| formula | space group | theory | result |
|---|---|---|---|
| Sc₃RhIn₃Si₂ | P6̄2m | DFT (r2SCAN) | average Bader volume per Sc atom 12.2 Å3; average Bader volume per Rh atom 22.5 Å3; average Bader volume per In atom 20.9 Å3; average Bader volume per Si atom 26.1 Å3 |
| LaAg3Sn2 | C2/m | DFT (r2SCAN) | average Bader volume per La atom 23.5 Å3; average Bader volume per Ag atom 21.2 Å3; average Bader volume per Sn atom 25.9 Å3 |
| Ba3Ni7Al2 | R-3m | DFT (r2SCAN) | average Bader volume per Ba atom 24.6 Å3; average Bader volume per Ni atom 19.0 Å3; average Bader volume per Al atom 9.2 Å3 |
| MnRh₂ | Pnma | DFT (r2SCAN) | average Bader volume per Mn atom 10.3 Å3; average Bader volume per Rh atom 15.4 Å3 |
| Ca₂CrPt₄Ge₃ | P4̄m2 | DFT (r2SCAN) | average Bader volume per Ca atom 13.3 Å3; average Bader volume per Cr atom 12.5 Å3; average Bader volume per Pt atom 24.2 Å3; average Bader volume per Ge atom 16.5 Å3 |
| Ca₂Ir₅Ga₄ | Fmmm | DFT (r2SCAN) | average Bader volume per Ca atom 13.8 Å3; average Bader volume per Ir atom 23.6 Å3; average Bader volume per Ga atom 13.9 Å3 |
| MoNiPt6 | C2/m | DFT (r2SCAN) | average Bader volume per Mo atom 11.9 Å3; average Bader volume per Ni atom 10.3 Å3; average Bader volume per Pt atom 16.0 Å3 |
| FeCo2AuN | P4/mmm | DFT (r2SCAN) | average Bader volume per Fe atom 9.4 Å3; average Bader volume per Co atom 9.8 Å3; average Bader volume per Au atom 19.4 Å3; average Bader volume per N atom 8.4 Å3 |